When a (0 0 1)-oriented surface of monoclinic BeRbI$_{3}$ (space group No. 12) (d$_{slab}$ = 18.0 Å) is calculated with HISS, the theoretical smallest direct gap is 5.383 eV.